{"compound": "AsP2", "space_group": "P21/m", "method": "PBE+D3(BJ)", "average nearest-neighbor distance at the 8-coordinate As site [Å]": 2.799}
{"compound": "CoAuAs4 (cobalt gold arsenide)", "space_group": "#12", "method": "rev-vdW-DF2", "average nearest-neighbor distance at the 8-coordinate As site [Å]": 2.785}